When BaSn₂PAs (No. 99) (external pressure of 6 GPa) is calculated with rSCAN (remark: doubtful), the density of states within about 0.2 eV of the Fermi level is 0.366 states/eV per atom.
We ran DFT (LDA) on 3R-NbSe₂ and found that its density of states within about 0.2 eV of the Fermi level is 0.869 states/eV per atom and its mean Fermi velocity is 2.634 10⁵ m/s.
We ran DFT-PBE on Ag₆PbO₅ (No. 107) (in the Na₆PbO₅ lattice) and found that its mean distance to the nearest neighbour is 2.207 Å and its mean distance from the Ag site to its first shell of neighbours is 2.521 Å.
In experiments on CdS (hexagonal, P63mc), the band gap is 2.42 eV. We ran HSE06@PBE on rock-salt CdS (No. 225) (starting from the Pmmn structure) and found that its calculated band gap is 1.12 eV.
When TaGe2 (P6222) is calculated with r2SCAN+rVV10, the density of states within about 0.2 eV of the Fermi level is 0.354 states/eV per atom.
When Sc₃Si₂N₃O₄ (No. 119) is calculated with SevenNet-0 (machine-learned potential), the formation energy is -2.10 eV/atom.
When PbGe₅ (No. 12) (+1.5% [100] uniaxial strain) is calculated with DFT-PBEsol, the density of states within about 0.4 eV of the Fermi level is 0.211 states/eV per atom and the uniaxial stress, positive in tension is 1.174 GPa.
We ran DFT-r2SCAN on InSbNAs (P3m1) and found that its formation energy is 0.30 eV/atom.